When the (100) AuAgS surface in P21/m, monoclinic is calculated with the study of adsorption in HSE06+D4 (starting from r2SCAN's structures), the adsorption energy of oxygen from HSE06 with the D4 dispersion correction is 2.64 eV, the adsorption energy of sulfur from HSE06 with the D4 dispersion correction is 0.85 eV and the ΔE_O* − ΔE_S* at the HSE06-D4 level is 1.788 eV.